Computed values

When InMn4Nb (space group F-43m, no. 216) is calculated with HSE12s, the elastic constant C44 is 71.68 GPa, the largest spin moment on one atom is 4.301 μB, the Poisson's ratio (Hill average) is 0.164, the longitudinal speed of sound in a polycrystal is 5.023 km/s, the transverse speed of sound in a polycrystal is 3.185 km/s and the elastic Debye temperature is 392.5 K.
When CuYCaSi (space group F-43m, no. 216) is calculated with HSE06, the elastic constant C44 is 45.06 GPa, the Poisson's ratio (Hill average) is 0.232, the longitudinal speed of sound in a polycrystal is 5.261 km/s, the transverse speed of sound in a polycrystal is 3.110 km/s and the elastic Debye temperature is 367.3 K.
When MoV2TiO6 (space group R3, no. 146) is calculated with PBEsol, the elastic constant C44 is 126.3 GPa, the largest spin moment on one atom is 1.259 μB, the Poisson's ratio (Hill average) is 0.375, the longitudinal speed of sound in a polycrystal is 7.273 km/s, the transverse speed of sound in a polycrystal is 3.257 km/s and the elastic Debye temperature is 509.5 K.
We ran PET-OMAD-S (machine-learned potential) on Al3RuTi2 (space group P3m1, no. 156) (remark: doubtful: the cell is unstable against strain in DFT) and found that its elastic constant C44 is 41.54 GPa, its Poisson's ratio (Hill average) is 0.350, its longitudinal speed of sound in a polycrystal is 5.821 km/s, its transverse speed of sound in a polycrystal is 2.794 km/s and its elastic Debye temperature is 374.8 K.